Computed values

According to HSE06 hybrid DFT, CaTiIrAl in P4/nmm (-0.5% equibiaxial strain in (110)) (remark: doubtful: the average over energy may be far from the value at the Fermi level itself, and can even change the other way) has a density of states within about 0.2 eV of the Fermi level of 0.077 states/eV per atom.
According to HSE12, TiZr2C2 in Immm (+3% (001) biaxial strain, out-of-plane dimension fixed) has a density of states within about 0.2 eV of the Fermi level of 0.373 states/eV per atom, an energy relative to the unstrained cell of 35.54 meV/atom and a mean in-plane stress, positive in tension of 12.46 GPa.
According to optB86b-vdW+SOC, Co2BiO6 in P-31m has a density of states within about 0.2 eV of the Fermi level of 0.627 states/eV per atom, a largest spin moment on one atom of 0.458 μB and a largest orbital moment on one atom, in size of 0.025 μB.
At the r2SCAN meta-GGA level, YIrP in P-6m2 shows a density of states within about 0.2 eV of the Fermi level of 0.599 states/eV per atom, a mean Fermi velocity of 5.198 10⁵ m/s, a shear modulus (Hill average) of 53.00 GPa, a Young's modulus (Hill average) of 141.9 GPa, an elastic constant C11 of 276.4 GPa and an elastic constant C12 of 170.7 GPa.
At the DFT-LDA level, Ti in Im-3m shows a density of states within about 0.2 eV of the Fermi level of 2.020 states/eV per atom and a mean Fermi velocity of 3.230 10⁵ m/s.
At the r2SCAN meta-GGA level, L21 ZrRu2Sn shows a density of states within about 0.2 eV of the Fermi level of 0.086 states/eV per atom.
At the HSE06 hybrid DFT level, PuIn2 in Fd-3m shows a density of states within about 0.2 eV of the Fermi level of 0.915 states/eV per atom, a spin polarisation near the Fermi level of 44.39 % and a largest spin moment on one atom of 5.533 μB.
At the DFT (PBEsol) level, LaPd4Zn in P-6m2 shows a density of states within about 0.2 eV of the Fermi level of 0.435 states/eV per atom and an energy relative to the Cmmm structure of 71.86 meV/atom.
According to optB86b-vdW, MnAl2Ge in Cmcm has a density of states within about 0.2 eV of the Fermi level of 0.470 states/eV per atom, a spin polarisation near the Fermi level of -42.83 % and a largest spin moment on one atom of 0.431 μB.
According to DFT-LDA, Mo2Si in P-31m has a density of states within about 0.2 eV of the Fermi level of 0.465 states/eV per atom.
At the rev-vdW-DF2 level, GaSnBi in I4mm shows a density of states within about 0.2 eV of the Fermi level of 0.515 states/eV per atom and a mean Fermi velocity of 10.64 10⁵ m/s.
At the DFT (PBEsol) level, Ru5Ge in Cmmm (shear strain of +4.5% between the [001] and [100] directions) shows a density of states within about 0.2 eV of the Fermi level of 1.084 states/eV per atom, an energy relative to the unstrained cell of 17.42 meV/atom and a shear stress of 9.026 GPa.
At the HSE12s level, ScPt2Hg in P4/mmm shows a density of states within about 0.2 eV of the Fermi level of 0.324 states/eV per atom and a mean Fermi velocity of 7.496 10⁵ m/s.
At the r2SCAN meta-GGA level, Sr2Cu3O5 in Immm shows a density of states within about 0.2 eV of the Fermi level of 0.386 states/eV per atom.
At the r2SCAN meta-GGA level, Zr2Ir2Al3Ga in Cm (+3% biaxial strain in the (010) plane, other dimensions held) shows a density of states within about 0.2 eV of the Fermi level of 0.418 states/eV per atom, an energy relative to the unstrained cell of 28.51 meV/atom and a mean in-plane stress, positive in tension of 8.434 GPa.
At the r²SCAN+D3(BJ)+SOC level, HfIrSi5 in P4/mmm (on the lattice of HfIrGa5) shows a density of states within about 0.2 eV of the Fermi level of 0.616 states/eV per atom.
At the r2SCAN meta-GGA level, Y2FeC2 in C2/m (spins ferromagnetic) shows a density of states within about 0.2 eV of the Fermi level of 0.535 states/eV per atom, a spin polarisation near the Fermi level of -4.45 % and a largest spin moment on one atom of 1.299 μB.
According to mBEEF, Ti3S4Te2 in P-3m1 (-0.75% biaxial strain in the (0001) plane) has a density of states within about 0.2 eV of the Fermi level of 0.357 states/eV per atom.
At the optB88-vdW level, Bi3S4 in R-3m shows a density of states within about 0.2 eV of the Fermi level of 0.355 states/eV per atom.
According to DFT (PBEsol), Cd4CuO5 in I4/m has a density of states within about 0.2 eV of the Fermi level of 0.266 states/eV per atom, a spin polarisation near the Fermi level of -93.75 % and a largest spin moment on one atom of 0.586 μB.
According to HSE03, Pt2ZnGe2 in P-3m1 (at 2 GPa) has a density of states within about 0.2 eV of the Fermi level of 0.266 states/eV per atom.
According to DFT-LDA, YNiCu in Pmma (-1% equibiaxial strain in (100)) has a density of states within about 0.2 eV of the Fermi level of 0.654 states/eV per atom, an energy relative to the unstrained cell of 1.092 meV/atom and a mean in-plane stress, positive in tension of -0.941 GPa.
According to vdW-DF-C09, Ta6V2Pd in Immm has a density of states within about 0.2 eV of the Fermi level of 0.880 states/eV per atom.
According to TM, Mn4RhPt in F-43m (remark: not the ground state) has a density of states within about 0.2 eV of the Fermi level of 1.108 states/eV per atom, a spin polarisation near the Fermi level of 53.26 % and a largest spin moment on one atom of 1.248 μB.